| compound | space group | case | theory | result |
|---|---|---|---|---|
| V6MnCo | #65 | +1.5% biaxial strain in the (010) plane | r²SCAN | density of states within about 0.4 eV of the Fermi energy 0.888 states/eV per atom; total energy per atom referenced to zero strain 7.626 meV/atom; mean in-plane stress σ∥ (positive = tensile) 6.321 GPa |
| Rh4NiPtAl6 | #12 | - | vdW-DF-cx | density of states within about 0.4 eV of the Fermi energy 0.344 states/eV per atom |